Computed values

ωB97M-V//r2SCAN+rVV10 run on HBr adsorbed on bare Ge(111), with adatoms and rest atoms (2×2), coverage 0.60 per nm², reacted: split into Br (on Ge) and H (on Ge), 1 Br-H bond opened (remark: the same calculation in r2SCAN+rVV10 missed its lab check; other products may be lower) finished: adsorption energy with surface reaction, referenced to the gas-phase molecule (exothermic negative) = -2.23 eV
TASK on r2SCAN geometries run on ZnO (P63mc) with P on 1.39% of the Zn sites (5.9×10²⁰ cm⁻³), periodic array of neutral dopants, at the undoped r2SCAN lattice, site symmetry 3m, no spin-orbit coupling (remark: the same calculation in HSE06 missed its lab check) finished: c-axis optical effective mass of the undoped host at the same electron density in the rigid-band approximation = 0.491 m_0, m*_opt ⊥ c (undoped host, rigid bands, same n) = 0.513 m_0
r2SCAN meta-GGA run on amorphous In-Ga-Zn oxide (In:Ga:Zn = 5:1:6), Zn atom (bonded to 4 O; 3.41 Å from the defect) at an O vacancy holding one H (charge -1; as H on metal; the missing O was bonded to 1 In and 2 Zn; nearest metals Zn at 1.9 Å, Zn at 2.0 Å, In at 2.4 Å, In at 2.7 Å and Zn at 2.8 Å) (remark: not checked against measurements; a learned potential made the glass; metals trap two of the electrons, and in HSE06 such forms are almost never as stable as charge +1; without the cell's charged background, about 0.2 eV higher per unit of positive charge; with the core hole its sign may differ) finished: initial-state Zn 1s core-level shift (CLS) from the mean Zn binding energy in the defect-free film = -0.04 eV, defect-induced initial-state shift in the Zn 1s binding energy of the same atom = 0.00 eV
r2SCAN+rVV10 run on Br-covered Si(001)-2×1, neutral N atom on Si's site, 2.36 nm² simulation cell (remark: includes a rearrangement of the surface; the dopant has lost some of that site's bonds) finished: average N–host bond length in the topmost atomic layer = 1.80 angstrom, average N–host bond length for N in the second atomic layer = 1.81 angstrom
HSE06 on r2SCAN geometries run on a-GaZnO (Ga:Zn = 2:1), O atom (bonded to 3 Ga; 3.94 Å from the defect) at interstitial H (charge -1; as a hydroxyl; nearest metals Zn at 2.3 Å, Ga at 2.5 Å, Ga at 3.1 Å, Zn at 3.4 Å and Ga at 3.4 Å) (remark: such values missed their lab check; a learned potential made the glass; metals trap two of the electrons) finished: C_Q(¹⁷O) = 3.96 MHz
HSE06 hybrid DFT run on wurtzite aluminium nitride (space group P63mc), hafnium at the aluminum position next to calcium at the aluminum position (HfAl–CaAl), charge +1, spin 1/2, about C1 symmetry, nucleus: Ca with 5 N at 2.16 to 2.76 Å, part of the defect, 2.19 Å from the atom with the most spin (remark: the sign means little, as η is near 1) finished: ⁴³Ca quadrupolar coupling constant C_Q = 2.97 MHz, η = 0.97
RPBE//r2SCAN+rVV10 run on otherwise clean GaAs(110), reaction AsH3(g) + CH3* → AsH2* + CH4(g) (exchange with a surface group; the molecule's H atom bonds to the surface group's C atom, and the rest of the molecule stays on the surface) at a surface Ga atom, a neighbouring As bears H, 1.35 nm² cell (remark: not checked against measurements) finished: energy of adsorption before reaction, with negative values for bound states = -0.02 eV, reaction energy from separated reactants to separated products = -0.84 eV, E(adsorbed products) − E(separated reactants), before desorption = -0.67 eV, E_des (product) = -0.17 eV
r2SCAN on HSE06 geometries run on cubic yttrium(III) oxide, yttrium-site vacancy next to nitrogen at the oxygen position (VY–NO), charge 0, spin 1, on the Y site with 6 O at a mean 2.28 Å, about C1 symmetry, nucleus: O with 4 Y at 2.29 to 2.31 Å, 3.71 Å from the atom with the most spin finished: site spin magnetisation (Voronoi-cell integration) = 0.005 electrons
HSE06 on r2SCAN geometries run on In-Ga-Zn oxide (amorphous, 10:1:1 metal atomic ratio), O atom (bonded to 3 In and 1 Ga; 3.95 Å from the defect) at interstitial H (charge +1; as a hydroxyl; nearest metals Zn at 2.5 Å, In at 2.8 Å, In at 2.9 Å, In at 3.0 Å and In at 3.0 Å) (remark: such values missed their lab check; a learned potential made the glass; the structure isn't a minimum in HSE06; includes a lasting rearrangement of the glass) finished: C_Q(¹⁷O) = -2.63 MHz
transition-state theory with Eckart tunneling on r2SCAN-D4//ωB97X-D3(BJ) run on the gas-phase insertion Ti(CH3)2Cp2 + SiF2 → Ti(SiF2CH3)(CH3)Cp2 (remark: the same calculation in ωB97M-V missed its lab check on rates; may be far slower at low pressure) finished: log10 of the high-pressure-limit rate constant (cm³ molecule⁻¹ s⁻¹) at 100 °C = -14.8, log10 of the high-pressure-limit rate constant (cm³ molecule⁻¹ s⁻¹) at 200 °C = -14.9, log10 of the high-pressure-limit rate constant (cm³ molecule⁻¹ s⁻¹) at 300 °C = -15.0, log10 of the high-pressure-limit rate constant (cm³ molecule⁻¹ s⁻¹) at 400 °C = -15.0
r2SCAN meta-GGA run on wurtzite GaN (space group P63mc), Ca on Ga's site next to F on N's site, charge -1 (remark: such values missed their lab check, which had only other elements) finished: initial-state Ga 2p core-level shift ΔE_B with respect to the perfect crystal for the atom at 3.5 Å from the defect centre = -0.26 eV, initial-state Ga 2p core-level shift ΔE_B with respect to the perfect crystal for the atom at 3.7 Å from the defect centre = -0.47 eV, initial-state Ga 2p core-level shift ΔE_B with respect to the perfect crystal for the atom at 4.2 Å from the defect centre = -0.55 eV
PBE0-D3(BJ)//ωB97X-D3(BJ) run on gaseous VPhCl3, name: trichloro(phenyl)vanadium (remark: not checked against measurements) finished: vertical ionization energy = 8.51 eV, adiabatic ionisation potential (AIP) = 8.30 eV, vertical first electron affinity = 3.00 eV, adiabatic electron affinity = 3.43 eV, first VDE of the corresponding monoanion = 3.80 eV